1. amorphous indium zinc oxide with an atomic In:Zn ratio of 1:1, Zn atom (bonded to 4 O at 1.95 to 2.10 Å), non-defective cell, melt-quench realization 7: LAK on r²SCAN geometries (remark: such values missed their lab check; a learned potential made the glass) ⁶⁷Zn NMR quadrupolar coupling parameter C_Q -18.5 MHz
2. AlH2F on the Al-terminated (110) surface of D0₂₃ ZrAl3: rev-vdW-DF2 (remark: this method missed its lab check on binding energies) harmonic free energy of adsorption at 10 Pa and 200 °C -0.76 eV, harmonic free energy of adsorption at 10 Pa and 300 °C -0.50 eV, harmonic free energy of adsorption at 10 Pa and 400 °C -0.24 eV
3. transition state of the gas-phase ligand exchange Pt(CH3)3Cp + Zn(C2H5)2 → Pt(C2H5)(CH3)2Cp + Zn(C2H5)(CH3), spin multiplicity 1, reaction step 2/2: ωB97X-D3(BJ) d(Pt–C) for the bond broken by the reaction 2.32 Å, Mayer bond order of the Pt–C bond broken in the reaction 0.39, d(Zn–C) for the bond broken by the reaction 3.11 Å, Mayer bond order of the Zn–C bond broken in the reaction 0.03, r(Pt–C) for the bond made in the reaction 2.13 Å, Mayer bond order of the Pt–C bond formed in the reaction 0.85
4. wurtzite GaN (P63mc), As on N's site next to interstitial Be, charge +2, atom: Ga with 3 N at 1.89 to 2.02 Å, 1 As at 2.26 Å and 1 Be at 2.58 Å, 2.3 Å from the defect: HSE06 ΔSCF on r²SCAN geometries (remark: such values missed their lab check, which had only other elements) ΔBE(Ga 2p) vs. defect-free bulk 0.89 eV
5. bare AlN(10-10), reaction Zn(C2H5)2(g) → ZnC2H5* + C2H5* (dissociative adsorption; ZnC2H5 goes to the N atom and C2H5 to the Al atom) at two bonded surface atoms (bare Al and bare N), lateral cell size 1.23 nm²: r²SCAN+rVV10 (remark: its k-points omit Γ, so the gap may be too wide) E_HOMO (slab, vs. vacuum, before reaction) -5.84 eV, vacuum-aligned lowest empty level of the slab before the surface reaction -2.41 eV
6. Si nitride Si-N bond cleavage by HF2⁻ (SiF3-NHSi(NH2)3 cluster, aqueous phase), 3 added explicit waters, c(etchant) = 1 mol/L, along the associative path: PBE0-D3(BJ)/SMD//B3LYP-D4 (remark: this method missed its lab check) ΔG_RC relative to isolated reactants (T = 25 °C) 18.6 kJ mol⁻¹, activation free energy from the separated reactants to the first transition state (Si–F bond formation) at 25 °C 36.1 kJ mol⁻¹, free energy of intermediate 1 (adduct) at 25 °C with respect to the separated reactants -40.0 kJ mol⁻¹, ΔG‡(TS2) with respect to the separated reactants for Si–F bond formation at 25 °C -1.8 kJ mol⁻¹, free energy of intermediate 2 (an adduct) with respect to the isolated reactants at 25 °C -36.5 kJ mol⁻¹, Gibbs free energy of TS3 (H transfer) relative to the separated reactants at 25 °C -19.1 kJ mol⁻¹
7. amorphous indium gallium oxide with an atomic In:Ga ratio of 1:5, O atom (bonded to 1 In and 2 Ga; to 1 In and 3 Ga without the defect; 3.32 Å from the defect) at an O vacancy (charge +2; the missing O was bonded to 3 Ga; nearest metals Ga at 2.1 Å, Ga at 2.3 Å, Ga at 2.7 Å, Ga at 2.7 Å and Ga at 3.8 Å): HSE06 on r²SCAN geometries (remark: such values missed their lab check; a learned potential made the glass) C_Q (e²qQ/h) of ¹⁷O 4.12 MHz
8. hydroxylated α-cristobalite SiO2(101) with 4.9 single silanols per nm², reaction O-VO(OiPr)2* + H2O → O-V(OH)2(OiPr)2* (addition across a double bond; following O-H* + VO(OiPr)3 → O-VO(OiPr)2* + iPrOH; the grafted V is bonded to one O of the surface), lateral cell area of 1.63 nm²: r²SCAN+rVV10 Bader charge of reacting V (TS) 2.35 e
9. gas-phase abstraction SiH(N(CH3)2)3 + NH2 → Si(N(CH3)2)3 + NH3: ωB97X-D3(BJ) entropy of reaction at 298 K and 1 bar 18.1 J/(mol K), ΔZPVE from reactants to products 14.5 kJ mol⁻¹
10. the reaction Ni(CH2CHCH2)2* → Ni(CH2CHCH2)(CH2CCH2)* + H* on Si-terminated NiSi2(111) precovered with 15.6 Si per nm², 1.15 nm² cell: harmonic transition-state theory on rev-vdW-DF2 (remark: this method missed its lab check on clean surfaces' barriers; the barrier may be too low, as DFT didn't follow the whole path; may be too fast, as any rise to the separated fragments isn't counted) 200 °C forward rate constant, log10(k/s⁻¹) -4.4, 300 °C forward rate constant, log10(k/s⁻¹) -1.1, 400 °C forward rate constant, log10(k/s⁻¹) 1.2, log10 of the reactive sticking probability at 300 °C -2.5
11. the second intermediate in the aqueous cleavage of the Si-N bond of Si(NH2)2(OH)-NHSiH3 (a cluster model of silicon nitride) by acid hydrolysis with H3O⁺, 1 further explicit water, etchant at 1 mol/L, associative path; at this point: adduct: B3LYP-D4/C-PCM r(Si–N_leaving) 1.728 Å
12. amorphous gallium zinc oxide with an atomic Ga:Zn ratio of 1:5, O atom (bonded to 4 Zn; 2.93 Å from the defect) at an O vacancy (charge +2; the missing O was bonded to 4 Zn; nearest metals Zn at 2.1 Å, Zn at 2.6 Å, Zn at 2.7 Å, Zn at 2.8 Å and Zn at 3.4 Å): LAK on r²SCAN geometries (remark: such values missed their lab check; a learned potential made the glass) C_Q (e²qQ/h) of ¹⁷O -2.35 MHz
13. layered hexagonal ZnO co-doped with 4.17 cat% Li and 4.17 cat% B, held flat, zero pressure, one Zn44Li2B2O48 SQS: r2SCAN meta-GGA (remark: not checked against measurements) relative energy (wurtzite phase = 0) 125.9 meV per formula unit
14. Al(CH3CH(CH2)CH3)3 adsorbed on Al-terminated RuAl(100) precovered with 13.6 O per nm², lateral cell area: 1.61 nm²: RPBE//rev-vdW-DF2 (remark: the same calculation in rev-vdW-DF2 missed its lab check on clean surfaces; the surface itself rearranges; the layer rearranges into a lower form than its reference; an adsorbed state may be short-lived; the search may have missed a lower arrangement of the layer; may include a further rebuilding of the surface) adsorption energy, with more negative values meaning stronger binding 0.28 eV
15. amorphous gallium zinc oxide with an atomic Ga:Zn ratio of 1:1, Zn atom (bonded to 4 O; to 3 O without the defect; 2.59 Å from the defect) at interstitial H (charge +1; as a hydroxyl; nearest metals Ga at 2.4 Å, Ga at 2.4 Å, Zn at 2.5 Å, Zn at 2.6 Å and Zn at 2.9 Å): r2SCAN meta-GGA (remark: such values missed their lab check; a learned potential made the glass) ⁶⁷Zn NMR quadrupolar coupling parameter C_Q 23.4 MHz, EFG asymmetry parameter η 0.53
16. Sc-doped wurtzite ZnO with Sc on 12.5% of cation sites and charge-compensating vacancies on 6.25% of cation sites, cell relaxed to zero stress, single Zn39Sc6O48 SQS, lowest-energy polarization inversion path found with no imposed uniformity, 48 f.u.: HSE06 on r²SCAN+rVV10 geometries (remark: not checked against measurements) ΔE_sw (switching barrier) 42.6 meV per formula unit